Calculated properties

With OFR2, we obtain for TiPt4Au4 (Cm) (remark: doubtful: it includes the strain energy of another functional's geometry) an alloy formation enthalpy from the I4/mmm parent compounds TiPt₈ and TiAu₈ of -15.62 meV atom⁻¹.